{"formula": "gallium nitride (GaN)", "sg": "F-43m", "case": "intrinsic stacking fault (ISF) on (111)", "xc": "HSE06 on r²SCAN geometries", "planar fault energy [mJ/m²]": -69.2}
{"formula": "θ-CuGa2", "sg": "P4/mmm", "xc": "r2SCAN", "remark": "not checked against measurements", "(ρ₀λ)_a, constant mean free path [×10⁻¹⁶ Ω m²]": 8.96, "(ρ₀λ)_c, constant mean free path [×10⁻¹⁶ Ω m²]": 13.1, "product of bulk resistivity and electron mean free path, averaged over current directions, with constant mean free path [×10⁻¹⁶ Ω m²]": 10.0}
{"formula": "Si-site N complexed with H in the vicinity of the Si(001)–SiO2 interface", "case": "2.8 Å into the Si from interface 1", "xc": "HSE06", "remark": "one site in one model", "net spin polarization N↑ − N↓ in charge state 0 [μB]": 0.00}
{"formula": "clean (110)-oriented molybdenum surface", "case": "one impact of a neutral 5 eV F atom, incident along the normal, aimed at a point 0.1 Å from the highest Mo atom, on a line that passes 0.10 Å from Mo at the top and 1.47 Å from Mo 2.1 Å below the top, slab at 0 K, at the moment of the greatest force on the projectile", "xc": "PBEsol on r²SCAN geometries", "remark": "not checked against measurements; one trajectory, not a mean", "potential energy V (zero for the slab at rest with the projectile far away) [eV]": 3.46}
{"formula": "first transition state in the aqueous cleavage of the Si-Si bond of Si(SiH3)2(OH)-SiH3 (a cluster model of silicon) by HF with H3O⁺", "case": "3 further explicit waters, etchant at 1 mol/L, its parts already together, associative path; at this point: Si-F forms and 3 H transfers", "xc": "B3LYP-D4/C-PCM", "length of the Si–Si bond to the leaving group [Å]": 2.412, "magnitude of the imaginary frequency ν‡ [cm^-1]": 515, "forming Si–F bond distance [Å]": 2.018, "bond angle between the attacking and departing groups [deg]": 178}
{"formula": "one bromine atom incorporated on the nickel sublattice of NiSi at 3.3 Å below the Ni/Si-terminated (010) face", "case": "axes b < a < c", "xc": "rev-vdW-DF2", "remark": "this method missed its lab check on pure metals; metastable, as a structure with a displaced host atom lies lower", "substitution energy with Br referenced to HBr(g) − ½ H2(g) and Ni to ferromagnetic bulk Ni [eV]": 5.12}
{"formula": "Pt(111)", "xc": "r²SCAN+rVV10", "remark": "the program warned about an electronic state", "d-band center of surface-layer Pt relative to the Fermi level [eV]": -2.36}
{"formula": "gas-phase dissociation ZnMe(OiPr) → ZnMe + OiPr", "xc": "CCSD(T)//ωB97X-D3(BJ)", "remark": "not checked against measurements", "0 K bond dissociation energy [eV]": 4.06}